Computed values

Task: estimate the r2SCAN shifted to the HSE06 gap result for Ir2TiBa4O10 in Cmc2_1.
Answer: calculated absorption threshold measured from the band-gap energy 0.11 eV, energy at which direct absorption first reaches 10 per micrometre 3.05 eV, linear absorption coefficient (direct transitions, 589 nm) 4.0 per μm and photovoltaic efficiency limit of a 0.5 μm film from direct optical transitions 22.5 %

Task: estimate the r2SCAN meta-GGA result for PtPd3B in Imma.
Answer: DOS(E_F) 0.33 per eV per atom